Calculated properties

Li1 Se2 Y1 [I41/amd, No. 141] by r2SCAN+D4 → net spin moment 0.00 Bohr magnetons per atom
Ag1 Ba1 N3 Np1 [Cmcm, No. 63] by DFT (r2SCAN) → calculated density 8.29 g/cc, E_coh 4.68 eV per atom
zirconium monobromide [Pnma, No. 62] by DFT (PBE) → ΔEf -0.38 eV per atom
Sc2MnFeNi8 [P-4m2] by DFT (r2SCAN) → net spin moment 0.85 Bohr magnetons per atom